Calculations on zinc-blende calcium monotelluride (P = 1.5 GPa) with r2SCAN+rVV10 yield an enthalpy relative to the NiAs-type phase of 389.8 meV per atom.